Simulation summary

[PBE+D3(BJ)] alpha-SnO [P4/nmm, #129], 2D sheet, 3-layer stack: ionization energy = 4.3 eV; vs experimental value: SnO (P4/nmm): ionisation energy = 4.65 eV (film, p-type, measured in air, photoelectron spectroscopy in air)
[vdW-DF-cx] Hf5CN4 [I4/m], (110) surface, 5.1 Å film: work function = 2.4 eV
[LDA] hexagonal MnNiGe [P63/mmc], (11-20) surface, 6.1 Å film: calculated band gap = 0.0 eV
[r2SCAN+SOC] tetragonal VTaC2 [P4/mmm, #123], (110) facet, 8.6 Å thick: density of states within about 0.2 eV of the Fermi level = 0.543 states/eV per atom
[LDA] w-BN, (11-20) facet, 5.1 Å thick (remark: doubtful: it includes the strain energy of another functional's geometry): surface energy = 2.6 J/m²
[PBEsol] monoclinic InGaAlP3 [Cm, #8], (010) facet, 5.9 Å thick: surface energy = 0.9 J/m²
[PBEsol] Nb2AsP [Pc], (010) surface, 14.3 Å film (remark: doubtful: the gap is so narrow that the bands may be crossed or inverted): calculated smallest direct gap = 0.145 eV
[r2SCAN] trigonal MoN [P31c, #159], neutral interstitial O, supercell of 48 atoms: density of states within about 0.4 eV of the Fermi level = 0.342 states/eV per atom
[r2SCAN+rVV10] 3R-NbS2, 2D sheet, 4-layer stack: work function = 6.3 eV
[Stillinger-Weber (force field)] rhombohedral Cd5S4Te [R3m, #160]: lowest optical phonon at the zone centre (negative if imaginary) = 43.06 cm⁻¹
[PBE+D3(BJ)] trigonal SnSSe [P3m1, #156], Se-site Sb, -1.2% biaxial strain in the (0001) plane, 1/9 doping: substitution energy = 1.7 eV
[PBEsol] Ag2LiCl2Br [P3m1], neutral Ag vacancy (next to 3 Br and 3 Cl), 24-atom cell: calculated widest gap near the Fermi level = 1.817 eV, calculated gap between filled and empty levels = 0.000 eV